HSE06+D3(BJ) gives a two-dimensional (2D) nanosheet of HfPt$_{4}$S$_{2}$Se$_{8}$ (space group Cm) (layer count 1) a computed band gap of 1.41 eV.
HSE gives a neutral Ta-on-Ti antisite defect (site 1 of 2) in Ti$_{3}$Ta$_{2}$NbRu$_{6}$ (space group I4/mmm) (24-atom supercell, elemental reference states) (remark: doubtful: it includes the strain energy of another functional's geometry) a formation energy of 1.32 eV.
DFT-LDA gives PdAuAg4 (space group C2/m) a density of states within about 0.4 eV of the Fermi level of 0.289 states/eV per atom.
r2SCAN+rVV10 predicts that a (1 1 0) slab of TiMnPtAl (space group F$\bar{4}$3m) (d$_{slab}$ = 8.5 Å) has an electron affinity of 4.52 eV.
PBEsol+DMFT gives Au at the Co position in Heusler TaCo$_{2}$Al (sublattice concentration 1/16) a largest lasting moment of a d shell in the paramagnet of 0.559 μB and a largest instantaneous moment of a d shell of 1.476 μB.
GGA-PBEsol predicts that In at the Ga position in LaPd$_{4}$Ga (space group Cmmm) (sublattice concentration 1/6) has a density of states within about 0.4 eV of the Fermi level of 0.354 states/eV per atom.
GGA-PBEsol predicts that Zn at the Mg position (site 1 of 2) in Mg$_{3}$CrPt$_{12}$ (space group P4/mmm) (sublattice concentration 1/6) has a density of states within about 0.4 eV of the Fermi level of 0.824 states/eV per atom, a spin polarisation near the Fermi level of 15.94 %, a net spin moment of the cell of 3.872 μB and a largest spin moment on one atom of 2.251 μB.
r²SCAN predicts that SrAgSi (space group I$\bar{4}$m2) has a density of states within about 0.4 eV of the Fermi level of 0.522 states/eV per atom.
r²SCAN predicts that a (11$\bar{2}$0) slab of YAgS$_{2}$ (space group P3m1) (d$_{slab}$ = 4.0 Å) has a computed smallest direct gap of 2.833 eV.
r²SCAN gives Ta$_{3}$NbMoS$_{10}$ (space group R3m) a density of states within about 0.4 eV of the Fermi level of 0.516 states/eV per atom.
vdW-DF3-opt1 predicts that Br at the B position in AlB2-type HfB$_{2}$ (sublattice concentration 1/16) (remark: doubtful: it includes the strain energy of another functional's geometry) has a substitution energy of 9.50 eV.
HSE predicts that TlSe-type TlInTe$_{2}$ has a computed band gap of 0.67 eV. In the lab, TlInTe2 (I4/mcm) shows a band gap of 0.86 eV (indirect).